Calculated properties

| formula | symmetry | case | experiment | functional | result |
|---|---|---|---|---|---|
| monoclinic Br3Se2Tl7 | P2_1/m | - | - | r2SCAN | volume per atom 35.2 Å^3/atom |
| B3 AlP | - | start: r²SCAN | band gap 2.4 eV (300 K) | GW (G0W0@r2SCAN) | calculated VBM–CBM gap 2.73 eV |
| tetragonal Ge2Ir2Sr | I4/mmm | - | - | r2SCAN+rVV10 | ΔHf -0.72 eV atom⁻¹ |
| tetragonal Sb4V5 | I4/m | - | - | r2SCAN | ΔHf -0.21 eV atom⁻¹ |